Computed values

Compound	Space group	Functional	Result
Zr2TiRh3	Immm, #71	r2SCAN meta-GGA	V/N 17 A^3/atom
BaSr4Mo5O15	P4/mmm	r2SCAN+U	largest local spin moment inside an integration sphere 1.27 μ_B
Y3RhPt2AlSn2	Amm2	r2SCAN meta-GGA	maximum ρλ over the transport axes 33.4 ×10⁻¹⁶ Ω m²
Y2MnCo3Ge4	P-4m2, #115	r2SCAN meta-GGA	Y-4d N(EF) per eV per Y atom 0.47; Mn-3d N(EF) per eV per Mn atom 0.36; Co-3d N(EF) per eV per Co atom 0.87; Ge-4s N(EF) per eV per Ge atom 0.024; Ge-4p N(EF) per eV per Ge atom 0.25
Sr6Sn2NF	Fm-3m, #225	r2SCAN+rVV10	occupation n_2p per F atom 5.8; occupied F 2p band center relative to the valence band maximum -8.14 eV
FeCo4Al	C2/m, #12	r2SCAN meta-GGA	E_f -0.2 eV per atom
CuNiS4	C2/c	HSE06 hybrid DFT	calculated E_gap 0.3 eV
SrMn4P2	Cmmm, #65	r2SCAN meta-GGA	net spin moment 0.0 μ_B/atom